With r²SCAN+rVV10//rev-vdW-DF2, we obtain for the reaction HCHO* → HCO* + H* on Ir(111) precovered with 2.9 PF3 per nm² (1.03 nm² cell) (remark: the same calculation in rev-vdW-DF2 missed its lab check on clean surfaces' barriers; the saddle is mainly another motion than the bond's breaking; the clean surface's value is doubtful) a change in transition-state energy from the clean surface, with both energies relative to the gas of -0.03 eV.
Calculations on the reaction Rh(EtCp)(chd)* + O* → Rh(cyclo[C(CHCH3)CHCHCHCH])(chd)* + OH* on Rh(211) precovered with 7.9 O per nm² (1.78 nm² cell, chd: 1,3-cyclohexadiene) with optB88-vdW//rev-vdW-DF2 (remark: the same calculation in rev-vdW-DF2 missed its lab check on clean surfaces' barriers; the layer rearranges into a higher form than its reference, and a lower one may exist; the clean surface's cell may differ in width; it binds differently on the clean surface) yield a change in transition-state energy from the clean surface, with both energies relative to the gas of 1.68 eV.
With optB88-vdW//rev-vdW-DF2, we obtain for the formation of CH2CH2OH* and H* from CH3CH2OH* on the Ru(0001) slab with Cp preadsorbed at a surface density of 1.9 nm⁻² (simulation cell of 1.59 nm² in the surface plane) (remark: the same calculation in rev-vdW-DF2 missed its lab check on clean surfaces' barriers; the clean surface's cell may differ in width) a change in transition-state energy from the clean surface, with both energies relative to the gas of 0.28 eV.
With optB88-vdW//rev-vdW-DF2, we obtain for the reaction Ru(CO)4* → Ru(CO)3* + CO* on Ru/Si-terminated CsCl-type RuSi(110) precovered with 4.1 I per nm² (0.97 nm² cell) (remark: the same calculation in rev-vdW-DF2 missed its lab check on clean surfaces' barriers; the saddle has no imaginary mode on a rigid slab; the saddle is mainly another motion than the bond's breaking; the clean surface's value is doubtful) a change in transition-state energy from the clean surface, with both energies relative to the gas of 1.04 eV.
Calculations on the reaction SiH4* + Cl* → SiH3* + HCl* on Si-terminated MnP-type RhSi(011) (axes b < a < c) precovered with 8.8 Cl per nm² (1.58 nm² cell) with rev-vdW-DF2 (remark: this method missed its lab check on clean surfaces' barriers; DFT didn't follow the whole path; it binds differently on the clean surface) yield a change in transition-state energy from the clean surface, with both energies relative to the gas of 0.51 eV.
With r²SCAN+rVV10//rev-vdW-DF2, we obtain for Ni(CH2CHCH2)2* dissociation to Ni(CH2CHCH2)(CH2CCH2)* + H* on the (111) face of Si-terminated NiSi2 carrying 5.2 CH3 per nm² (simulation cell of 1.15 nm² in the surface plane) (remark: the same calculation in rev-vdW-DF2 missed its lab check on clean surfaces' barriers; the surface itself rearranges; it binds differently on the clean surface) a change in transition-state energy from the clean surface, with both energies relative to the gas of 1.49 eV.
Calculations on the reaction H2* → 2 H* on Al-terminated γ-TiAl(110) precovered with 7.3 I per nm² (simulation cell of 1.37 nm² in the surface plane) with optB88-vdW//rev-vdW-DF2 (remark: the same calculation in rev-vdW-DF2 missed its lab check on clean surfaces' barriers; the surface itself rearranges; counts from the reactant's rearranged layer; the search may have missed a lower arrangement of the layer; may include a further rebuilding of the surface; the saddle is mainly another motion than the bond's breaking; it binds differently on the clean surface) yield a change in transition-state energy from the clean surface, with both energies relative to the gas of -0.06 eV.
With optB88-vdW//rev-vdW-DF2, we obtain for Cl loss from SiHCl3* to give SiHCl2* and Cl* on the Si-terminated (112) facet of tetragonal-phase MoSi2 already covered by 8.1 Cl adatoms per nm² (simulation cell of 1.24 nm² in the surface plane) (remark: the same calculation in rev-vdW-DF2 missed its lab check on clean surfaces' barriers; the layer has a lower arrangement that the search missed; the surface itself rearranges; the layer rearranges into a higher form than its reference, and a lower one may exist; may include a further rebuilding of the surface; it binds differently on the clean surface) a change in transition-state energy from the clean surface, with both energies relative to the gas of 2.08 eV.
With optB88-vdW//rev-vdW-DF2, we obtain for the formation of SiH2I* and I* from SiH2I2* on the Co/Si-terminated CoSi(100) slab with Cl preadsorbed at an areal density of 8.5 nm⁻² (simulation cell of 1.17 nm² in the surface plane) (remark: the same calculation in rev-vdW-DF2 missed its lab check on clean surfaces' barriers; the saddle has no imaginary mode on a rigid slab; the surface itself rearranges; the layer rearranges into a higher form than its reference, and a lower one may exist; the barrier may be too low, as DFT didn't follow the whole path; it binds differently on the clean surface) a change in transition-state energy from the clean surface, with both energies relative to the gas of 4.38 eV.
With rev-vdW-DF2, we obtain for the reaction CH3CH(CH2)CH3* → CH3C(CH2)CH3* + H* on Al-terminated θ-CuAl2(001) precovered with 2.7 (Cp) per nm² (simulation cell of 1.83 nm² in the surface plane) (remark: this method missed its lab check on clean surfaces' barriers; the layer rearranges into a higher form than its reference, and a lower one may exist; it binds differently on the clean surface; the clean surface's cell may differ in width) a change in transition-state energy from the clean surface, with both energies relative to the gas of 1.20 eV.
With r²SCAN+rVV10//rev-vdW-DF2, we obtain for the reaction Al(CH3)2Cl* → Al(CH3)2* + Cl* on Al-terminated Al3Ti(110) precovered with 6.4 I per nm² (1.4 nm² cell) (remark: the same calculation in rev-vdW-DF2 missed its lab check on clean surfaces' barriers; the layer has a lower arrangement that the search missed; the saddle has no imaginary mode on a rigid slab; the surface itself rearranges; counts from the reactant's rearranged layer; the top may be too high, as its layer is in a higher form than the reactant's; it binds differently on the clean surface; the clean surface's value is doubtful) a change in transition-state energy from the clean surface, with both energies relative to the gas of 1.39 eV.
Calculations on the reaction Ni(CH2CHCH2)2* → Ni(CH2CHCH2)(CH2CCH2)* + H* on Ni-terminated δ-Ni2Si(100) (axes b < a < c) precovered with 7.6 H per nm² (simulation cell of 1.05 nm² in the surface plane) with rev-vdW-DF2 (remark: this method missed its lab check on clean surfaces' barriers; the layer rearranges into a higher form than its reference, and a lower one may exist; the barrier may be too low, as DFT didn't follow the whole path; it binds differently on the clean surface) yield a change in transition-state energy from the clean surface, with both energies relative to the gas of 0.69 eV.
With rev-vdW-DF2, we obtain for the decomposition of WO2Cl2* to WOCl2* + O* over silicon-terminated tetragonal WSi2(112) with preadsorbed tungsten (18.5 atoms/nm²) (simulation cell of 1.24 nm² in the surface plane) (remark: this method missed its lab check on clean surfaces' barriers; the barrier may be too high, as the path starts above the reactants' lowest state; the surface itself rearranges; the layer is metastable; only an estimate, as no saddle converged; the clean surface's value is doubtful; further bonds break past the saddle) a change in transition-state energy from the clean surface, with both energies relative to the gas of -4.73 eV.
Calculations on the reaction MoO2F2* → MoOF2* + O* on Mo(110) precovered with 10.7 CO per nm² (1.12 nm² cell) with r²SCAN+rVV10//rev-vdW-DF2 (remark: the same calculation in rev-vdW-DF2 missed its lab check on clean surfaces' barriers; the layer rearranges into a higher form than its reference, and a lower one may exist; the clean surface was searched harder than the layer) yield a change in transition-state energy from the clean surface, with both energies relative to the gas of 2.46 eV.
With optB88-vdW//rev-vdW-DF2, we obtain for the reaction IrF6* → IrF5* + F* on Si-terminated IrSi(011) (axes b < a < c) precovered with 7.6 CH3 per nm² (simulation cell of 1.57 nm² in the surface plane) (remark: the same calculation in rev-vdW-DF2 missed its lab check on clean surfaces' barriers; the layer rearranges into a higher form than its reference, and a lower one may exist; the clean surface's value is doubtful) a change in transition-state energy from the clean surface, with both energies relative to the gas of 1.51 eV.
With r²SCAN+rVV10//rev-vdW-DF2, we obtain for the reaction Al(CH3)3* → Al(CH3)2* + CH3* on Al-terminated RuAl(100) precovered with 1.2 (EtCp) per nm² (simulation cell of 1.61 nm² in the surface plane) (remark: the same calculation in rev-vdW-DF2 missed its lab check on clean surfaces' barriers; the barrier may be too high, as the path starts above the reactants' lowest state; the saddle has no imaginary mode on a rigid slab; the layer rearranges into a higher form than its reference, and a lower one may exist; the search may have missed a lower arrangement of the layer; the clean surface's cell may differ in width) a change in transition-state energy from the clean surface, with both energies relative to the gas of -0.15 eV.
With RPBE//rev-vdW-DF2, we obtain for the reaction SiH3Cl* → SiH3* + Cl* on Si-terminated CoSi2(111) precovered with 0.7 iPr-dad per nm² (1.49 nm² cell, iPr-dad: 1,4-diisopropyl-1,4-diazabutadiene) (remark: the clean surface's cell may differ in width; it binds differently on the clean surface) a change in transition-state energy from the clean surface, with both energies relative to the gas of 0.07 eV.
With optB88-vdW//rev-vdW-DF2, we obtain for the reaction Ni(tmeda)Cl2* → Ni(tmeda)Cl* + Cl* on Ni/Si-terminated NiSi(111) precovered with 2.6 N(CH3)2 per nm² (1.54 nm² cell, tmeda: tetramethylethylenediamine) (remark: the same calculation in rev-vdW-DF2 missed its lab check on clean surfaces' barriers; the barrier may be too high, as the path starts above the reactants' lowest state; it binds differently on the clean surface) a change in transition-state energy from the clean surface, with both energies relative to the gas of 1.71 eV.
Calculations on the reaction HI* → H* + I* on Si-terminated PtSi(011) (axes b < a < c) precovered with 6.3 I per nm² (simulation cell of 1.58 nm² in the surface plane) with optB88-vdW//rev-vdW-DF2 (remark: the same calculation in rev-vdW-DF2 missed its lab check on clean surfaces' barriers; the surface itself rearranges; the clean surface's value is doubtful) yield a change in transition-state energy from the clean surface, with both energies relative to the gas of 0.96 eV.
With optB88-vdW//rev-vdW-DF2, we obtain for SiHCl3* dissociation to SiHCl2* and Cl* on N(CH3)2-precovered (3.7 nm⁻²), Si-terminated C54-TiSi2(111) (simulation cell of 1.36 nm² in the surface plane) (remark: the same calculation in rev-vdW-DF2 missed its lab check on clean surfaces' barriers; the barrier may be too high, as the path starts above the reactants' lowest state; the surface itself rearranges; only an estimate, as no saddle converged; it binds differently on the clean surface) a change in transition-state energy from the clean surface, with both energies relative to the gas of 0.39 eV.
Calculations on the reaction Al(CH3)2Cl* → Al(CH3)Cl* + CH3* on Al/Ni-terminated NiAl(110) precovered with 7.5 CH3 per nm² (0.94 nm² cell) with r²SCAN+rVV10//rev-vdW-DF2 (remark: the same calculation in rev-vdW-DF2 missed its lab check on clean surfaces' barriers; the layer has a lower arrangement that the search missed; the barrier may be far too high, as the path may not begin at the reactant's lowest pose; the saddle has no imaginary mode on a rigid slab; the layer rearranges into a higher form than its reference, and a lower one may exist; it binds differently on the clean surface) yield a change in transition-state energy from the clean surface, with both energies relative to the gas of 1.46 eV.